DFT results

When the gallium sulfide Ga2S (space group No. 164) is calculated with r2SCAN+rVV10, the theoretical band gap Eg is 0.00 eV.
When ordered Mg0.2Zn0.8Se (space group No. 82) is calculated with r2SCAN+rVV10, the shear modulus is 26 GPa and the elastic modulus (E) is 69 GPa.
When the titanium tin oxide TiSn9O20 (space group No. 12) is calculated with r2SCAN meta-GGA, the κL along a at 300 K (BTE, r2SCAN) is 26.13 W m⁻¹ K⁻¹, the phonon thermal conductivity along b at 300 K from r²SCAN Boltzmann transport calculations is 23.40 W m⁻¹ K⁻¹, the lattice thermal conductivity along [001] at 300 K obtained by solving the BTE with r2SCAN force constants is 21.70 W m⁻¹ K⁻¹, the Λ at κ_cum/κL = 0.5 (r2SCAN phonon BTE, 300 K) is 73.7 nm, the average lattice thermal conductivity κL at 300 K without isotope scattering (Boltzmann transport equation, r2SCAN) is 24.54 W m⁻¹ K⁻¹ and the four-phonon scattering fraction for heat-carrying modes at 300 K from the Boltzmann transport equation with r2SCAN is 3.6 %.
When the (011) surface of Sr5Rh14B10 (space group Fmmm) is calculated with r2SCAN meta-GGA, the electron work function is 3.47 eV.